Computed values

m-ZrO2, substitutional Si impurity at the Zr site adjacent to a substitutional Ga impurity at the Zr site, charge 0, spin 1/2, about C1 symmetry, nucleus: Zr with 7 O at 2.04 to 2.36 Å, 2.16 Å from the atom with the most spin
functional: r2SCAN on HSE06 geometries
remark: a lower, rearranged state exists; the isotropic part is numerically unsure by about 3 MHz; the isotropic part lacks core polarization; in a test radical the isotropic part was over 25% off the all-electron value
isotropic ⁹¹Zr hyperfine coupling a: 8.13 MHz